gaseous WCpH2⁻, triplet, anion of: (cyclopentadienyl)dihydridotungsten
functional: ωB97X-D3(BJ)
θ_H-W-H: 98 °